DFT results

Task: estimate the DFT (PBE) result for a (101) slab of tetragonal WSi2 (5.9 Å film) (remark: doubtful: it includes the strain energy of another functional's geometry).
Answer: surface energy 2.3 J/m^2

Task: estimate the PW91 result for a (110) slab of ordered MnGa0.5Al0.5 in Pmmm (6.5 Å film) (remark: doubtful: it includes the strain energy of another functional's geometry).
Answer: surface energy 1.5 J/m^2

Q: What does DFT (PBE) give for a (110) slab of tantalum phosphide (TaP) in I41md (7.1 Å film)?
A: The surface energy is 2.3 J/m^2.

Q: What does CHGNet 0.3.0 (machine-learned potential) give for a (001) slab of hafnium telluride (HfTe2) in Fd-3m (5.6 Å film)?
A: The surface energy is 0.1 J/m^2.

Task: estimate the DFT (PBE) result for a (010) slab of ZrGa2-type TiAl2 (17.9 Å film) (remark: doubtful: it includes the strain energy of another functional's geometry).
Answer: surface energy 1.5 J/m^2

Task: estimate the DFT (PBEsol) result for the (100) surface of costibite CoSbS in Pmn21 (5.4 Å film).
Answer: surface energy 1.3 J/m^2

Q: What does MACE-MPA-0 (machine-learned potential) give for the (110) surface of TlAs in F-43m (6.7 Å film)?
A: The surface energy is 0.3 J/m^2.

Task: estimate the MACE-MPA-0 (machine-learned potential) result for a (010) slab of ordered Mg0.6Zn0.4O in Immm (8.5 Å film).
Answer: surface energy 0.7 J/m^2

Task: estimate the DFT (PBEsol) result for the (001) surface of BaSi in Cmcm (10.2 Å film).
Answer: surface energy 0.7 J/m^2

Task: estimate the DFT (PBEsol) result for a (100) slab of Pt-Pd compound Pt4Pd in C2/m (4.0 Å film).
Answer: surface energy 2.2 J/m^2

Q: What does PBE+D3 give for a (11-20) slab of ZnGeN2 in R3m (8.0 Å film) (remark: doubtful: it includes the strain energy of another functional's geometry)?
A: The surface energy is 1.6 J/m^2.

Task: estimate the PET-OMat-S (machine-learned potential) result for a (11-20) slab of silver copper bromide (AgCuBr2) in R3m (6.3 Å film).
Answer: surface energy 0.0 J/m^2

Q: What does DFT (PBE) give for a (11-20) slab of cesium palladium carbide (Cs2PdC2) in P-3m1 (11.5 Å film)?
A: The surface energy is 0.2 J/m^2.

Task: estimate the DFT-LDA result for a (001) slab of barium iridium oxide (Ba2IrO4) in I4/mmm (19.6 Å film).
Answer: surface energy 0.6 J/m^2

Q: What does DFT (PBE) give for a (11-20) slab of niobium molybdenum nitride (NbMoN2) in P63/mmc (5.8 Å film)?
A: The surface energy is 2.5 J/m^2.

Task: estimate the DFT (PBE) result for a (11-20) slab of wurtzite AlAs in P63mc (16.0 Å film) (remark: doubtful: it includes the strain energy of another functional's geometry).
Answer: surface energy 0.6 J/m^2